First-principles data

According to DFT-LDA, a (100)-oriented surface of ordered Mg0.5Zn0.5F2 (No. 65) (9.7 Å thick layer) has a CBM depth below vacuum of 4.72 eV.

According to DFT-LDA, neutral sulfur on the selenium site in a sheet of ordered GaSe0.5S0.5 (vs. pure elements, 32 atoms/cell) (remark: doubtful: it includes the strain energy of another functional's geometry) has a formation energy of -0.33 eV.

According to revPBE, a (11-20)-oriented surface of sudburyite (palladium antimonide) (No. 194) (6.1 Å thick layer) (remark: doubtful: it includes the strain energy of another functional's geometry) has a surface formation energy of 0.75 J/m2.

At the GGA-PBE level, a (100)-oriented surface of intermetallic MnFeNi2 (No. 119) (7.1 Å thick layer) shows a net magnetic moment μ of 1.96 μB/atom.

At the r2SCAN meta-GGA level, a palladium dopant on a nickel site (6-fold site) in hafnium nickel germanide (Hf4Ni7Ge6) (No. 229) (x_Pd = 7.14%) shows a lattice constant a of 7.868 angstrom, an avg. dopant–NN distance (6 neighbors) of 2.558 angstrom and a volume change per atom of 1.091 %.

At the GGA-PBE level, a film, in (110) orientation, of intermetallic MgAg2La (thickness t ≈ 10 Å (ordered-cell indices)) shows a work function of 2.70 eV.

At the PET-OMat-S (machine-learned potential) level, a neutral Na vacancy (site 2 of 2) in NaO (P-62m) (36-atom cell, Na-rich) shows a formation energy of 2.14 eV.

At the DFT-LDA level, a freestanding sheet of ordered Zr0.5Ti0.5Se2 (No. 10) (1L nanosheet) shows a formation energy of -1.21 eV/atom.

According to PBE+D3(BJ), CuC2N2S2 (No. 2) (remark: not the ground state; doubtful: the run may have ended in a false, metastable or unconverged electronic or spin state) has a D(E) averaged from about 0.2 eV below to about 0.2 eV above EF of 0.488 states/eV per atom.

According to MACE-MPA-0 (machine-learned potential), Ga substituting for Al (6-fold site) in Al2SiO5 (Pnnm) (1 in 8) has a substitutional energy of 3.02 eV.

At the rSCAN level, a (001)-oriented surface of cadmium chloride (No. 58) (9.7 Å thick layer) shows a CBM depth below vacuum of 4.69 eV.

At the DFT-LDA level, a (10-10)-oriented surface of diplatinum silicide (No. 189) (5.6 Å thick layer) shows a D(E) averaged from about 0.2 eV below to about 0.2 eV above EF of 0.393 states/eV per atom.

According to GGA-PBEsol, a film, in (110) orientation, of intermetallic LaCd (thickness ≈ 11 Å, Zn substituted for the outermost Cd) has a nearest-neighbor distance averaged over all atoms of 3.196 angstrom, a separation of the outermost nuclei along the surface normal of 7.785 angstrom and a distance from a substituted site to the nearest host atom in the film of 3.110 angstrom.

At the RPBE level, a (10-11)-oriented surface of indium (No. 166) (8.6 Å thick layer) shows a work function of 3.76 eV. Measurements on In (I4/mmm) find a work function of 4.2 eV (clean surface in vacuum).

According to PET-MAD-S 1.6 (machine-learned potential), a neutral carbon vacancy defect (site 1 of 3) in tetratantalum hafnium pentacarbide (No. 166) (vs. pure elements, 40 atoms/cell) has a formation energy of 1.31 eV.

At the rev-vdW-DF2 level, a freestanding sheet of TlLuPI (No. 160) (3L) (remark: doubtful) shows an ionization potential of 5.52 eV.

According to GGA-PBEsol, ordered AlP0.4As0.6 (No. 160) has a directional harmonic mean hole mass ⟨1/mh*⟩⁻¹ of 0.310 mₑ, a G_Hill of 41.82 GPa, a Hill Young's modulus EH of 106.4 GPa, a second-order elastic constant C11 of 141.9 GPa and a second-order elastic constant C12 of 50.23 GPa.

At the DFT-LDA level, a (10-10)-oriented surface of omega-phase titanium (5.1 Å thick layer) shows a surface formation energy of 2.45 J/m2. When Ti (phase not stated) is measured, the mean surface energy is 1.69 J/m² (at melting point).

According to HSE06 hybrid DFT, tin monoxide (No. 31) has a computed lowest direct band-gap energy E_dir of 2.770 eV. As measured, SnO (P4/nmm) has a smallest direct gap of 2.27 eV.

According to GGA-PBE, cadmium gallium tin oxide (Cd3Ga2SnO8) (No. 8) has an average distance d_avg from Ga to the 5 nearest atoms of 1.983 angstrom.

At the DFT-LDA level, ordered Zr0.5Ti0.5Br1.5Cl1.5 (No. 157) shows a D(E) averaged from about 0.4 eV below to about 0.4 eV above EF of 0.409 states/eV per atom, a spin polarisation of the electronic states near the Fermi level of 50.40 % and a largest single-site spin moment (m_max) of 0.461 μB.

According to DFT-LDA, a chlorine dopant on a sulfur site in zirconium carbosulfide MAX phase (on 1 of 8 sublattice sites) (remark: doubtful: it includes the strain energy of another functional's geometry) has a substitutional energy of 1.07 eV.

According to GGA-PBE, the (110) surface of Ta2VC3 (I4/mmm) (8.7 Å film) has a computed Eg of 0.00 eV.

According to MACE-MPA-0 (machine-learned potential), intermetallic Fe7Co5Pt2 (No. 65) has an atomic volume of 12.5 A^3/atom.